Computed values

At the r2SCAN + T-matrix and Boltzmann transport level, Er on Zn's site in ZnInGaO4 [R3m] (ordered model, charge +1, no free-carrier scattering, 1e20 defects/cm³, 300 K, relaxation-time approximation) (remark: this method missed its lab check on dopants that give free carriers; the defect's scattering is probably a little low; the real, disordered material conducts heat much less well) shows a phonon frequency at 50% cumulative lattice thermal conductivity of 1.3 THz and a MFP below which phonons contribute 50% of the lattice thermal conductivity of 210 nm.
According to r2SCAN + T-matrix and Boltzmann transport, a Cl interstitial in C [Fd-3m] (charge +1, no free-carrier scattering, 1e20 defects/cm³, 300 K, relaxation-time approximation) (remark: this method missed its lab check on dopants that give free carriers) has a phonon frequency at 50% cumulative lattice thermal conductivity of 6.6 THz and a MFP below which phonons contribute 50% of the lattice thermal conductivity of 530 nm.